Calculated properties

We ran SevenNet-l3i5 (machine-learned potential) on FePt2Ni (P2/m) and found that its polycrystalline shear modulus in the Voigt-Reuss-Hill approximation is 68.69 GPa, its Hill-averaged Young's modulus is 188.1 GPa, its isotropic Poisson ratio (VRH) is 0.369, its aggregate compressional wave velocity VP is 4.679 km/s, its polycrystalline transverse sound velocity is 2.129 km/s and its Debye characteristic temperature from elastic data is 297.7 K. When AgCu2Cl4 (P-42m) (at 4 GPa) is calculated with GFN1-xTB (tight binding) (remark: doubtful: the average over energy may be far from the value at the Fermi level itself, and can even change the other way), the near-Fermi-level density of states (DOS, window half-width ≈ 0.2 eV) is 1.748 states/eV per atom. We ran AM05 on Ga3BiTe2 (I4/mmm) and found that its ΔEf is -0.1 eV atom⁻¹. When ScNaS₂ (R3̄m, No. 166) (+1.5% [112̄0] uniaxial strain) is calculated with DFT (PBEsol) (remark: without LO-TO splitting), the top zone-centre optical mode is 335 cm⁻¹. We ran SCAN on NbVO₄ (P2₁/m, No. 11) ([001], [100] shear strain component = +6.75%) and found that its maximum site-projected spin moment is 1.625 μ_B. We ran r²SCAN+D3(BJ) on C6H3I3 (P212121) (at 4.5 GPa) and found that its calculated smallest valence-to-conduction band gap at the same k-point is 2.790 eV. We ran r2SCAN meta-GGA on stannite Cu2ZnGeS4 (I-42m) (+3% uniaxial strain along [001], other dimensions held) and found that its strong-absorption onset (α = 10 μm⁻¹) is 1.801 eV, its R(589 nm) is 26.55 %, its refractive index n (λ = 589 nm) is 2.959, its 589 nm extinction coefficient is 0.665, its refractive index n (λ = 193 nm) is 2.543 and its 193 nm extinction coefficient is 1.526. Measurements on unstrained Cu2ZnGeS4 (phase not stated) find a refractive index of 2.65 (at 886 nm, at photon energy 1.4 eV). We ran MACE-MPA-0 (machine-learned potential) on Pb₄Pd (Ccce, No. 68) (remark: without LO-TO splitting) and found that its top zone-centre optical mode is 111 cm⁻¹.